First-principles data

Formula; Case; Functional; Remark; ¹⁷O quadrupole coupling C_Q (eQV_zz/h) [MHz]
InGaZnO₄ in a low-density amorphous state at 5.53 g/cm³; "O atom (bonded to 1 In and 2 Ga; 3.73 Å from the defect) at interstitial H (charge -1; as a hydroxyl; nearest metals Zn at 2.5 Å, Zn at 2.5 Å, In at 2.6 Å, Ga at 2.7 Å and Ga at 2.9 Å)"; HSE06 on r2SCAN geometries; "such values missed their lab check; a learned potential made the glass; metals trap two of the electrons, and in HSE06 such forms are almost never as stable as charge +1"; 5.08